Calculated properties

compound & space group & case & method & remark & calculated band gap [eV] & experimental value \\
\hline
Fe$_5$Co$_2$Ni & R3m, No. 160 & +1.2% (0001) biaxial strain & HSE06 hybrid DFT & - & 0.00 & - \\
BeCd$_5$Te$_6$ & P3m1, No. 156 & - & HSE06 hybrid DFT & - & 1.69 & - \\
Cd$_2$Hg$_2$ZnSe$_3$S$_2$ & Cm, No. 8 & +1% (100) biaxial strain & GW (G0W0@r2SCAN) & - & 0.86 & - \\
MnPtTe & R3m, No. 160 & -1.5% uniaxial strain parallel to [1$\bar{1}$00] & HSE06 hybrid DFT & - & 0.00 & - \\
HfRh$_5$ & Cmmm, No. 65 & +0.5% (001) biaxial strain & r2SCAN meta-GGA & - & 0.00 & - \\
SrNiRuGe$_2$ & I$\bar{4}$m2, No. 119 & +1.6% (100) biaxial strain & HSE06 hybrid DFT & - & 0.00 & - \\
C8H7Cl4N2O2 & P21/m & - & HSE06+D3(BJ) & - & 0.00 & - \\
Hf$_2$InP & P6$_3$/mmc, No. 194 & (0001) biaxial strain, ε$_∥$ = +1.5%, ε$_⊥$ = 0 & SCAN+rVV10 & - & 0.00 & - \\
YbCl2 & P-3m1 & - & DD-RSH-CAM & 4f levels left out & 8.12 & - \\
ReSnTeS$_2$Se & Cm, No. 8 & -1.5% (010) biaxial strain & HSE06 hybrid DFT & - & 0.00 & - \\
Ta$_2$O$_5$ & Pnma, No. 62 & - & LC-ωPBE & - & 9.65 & Ta2O5 (phase not stated): band gap 4.0 eV \\
CsPdO$_6$Br & P312, No. 149 & lattice parameters set to CsPdO$_6$I values & DD-r2SCANH & - & 3.21 & - \\